Calculations on Co3Ni2Cu (C2/m) with vdW-DF-cx yield a magnetic moment of 1.0 μB per atom.

Calculations on MnCu3Te4 (P-43m) with mBEEF yield a magnetic moment of 0.3 μB per atom.

Calculations on Ba5Mg (Cmmm) with PET-OMat-S (machine-learned potential) (remark: without LO-TO splitting) yield a highest zone-center phonon of 117 cm⁻¹.

Calculations on ZrSeTe (I2_12_12_1) with TPSS yield a median energy of the optical transitions of 3.577 eV.

With QSGW, we obtain for Ba2CdSeO6 (Fm-3m) a reflectance at 589 nm of 11.47 %, a refractive index at 589 nm of 2.024, an extinction coefficient at 589 nm of 0.000, a refractive index at 193 nm of 2.085 and an extinction coefficient at 193 nm of 0.183.

Calculations on Rh6PdCu (C2/m) ((001) biaxial strain, ε = +1.5%) with hybrid DFT (HSE06) yield a theoretical band gap of 0.0 eV.

Calculations on Cd2NiC10N4O8H14Cl4 (P-1) with DFT (r2SCAN) yield a volume of 12 Å³ per atom.

Calculations on La4ZnAg5 (Amm2) with optPBE-vdW yield a formation energy of -0.3 eV per atom.

Calculations on Mg2CuAu3Zn10 (Cm) with hybrid DFT (HSE06) yield a theoretical band gap of 0.0 eV.

Calculations on NiCu2 (Cmmm) (on the lattice of NiAu2) with DFT (PBEsol) yield a density of states within about 0.2 eV of the Fermi level of 1.173 states/eV per atom.

With hybrid DFT (HSE06), we obtain for ordered Al0.75In0.25PS3Se (P1) (cell parameters taken from Al3GaP4S12Se4) a theoretical smallest direct gap of 3.196 eV and a median energy of the optical transitions of 7.126 eV.

With PET-OMat-S (machine-learned potential), we obtain for MnNi8Cu2 (C2/m) a bulk modulus of 170 GPa.

With DFT (r2SCAN), we obtain for Y2Pt4ZnGa3 (P-4m2) (-2.4% axial strain in the [110] direction) a mean transverse strain of 0.806 %.

With optB88-vdW, we obtain for TiPtS2Se2 (P-3m1) (-2.25% equibiaxial strain in (11-20), other strain components zero) an energy relative to the unstrained cell of 7.175 meV/atom and a mean in-plane stress, positive in tension of -2.563 GPa.

With DD-RSH-CAM, we obtain for Na2PbI4 (Imma) a theoretical smallest direct gap of 2.156 eV.

With DFT (r2SCAN), we obtain for CoPd5Si3 (I-4m2) a density of states within about 0.2 eV of the Fermi level of 0.337 states/eV per atom, a shear modulus (Hill average) of 56.45 GPa, a Young's modulus (Hill average) of 153.4 GPa, an elastic constant C11 of 260.5 GPa, an elastic constant C12 of 156.2 GPa and an elastic constant C13 of 124.7 GPa.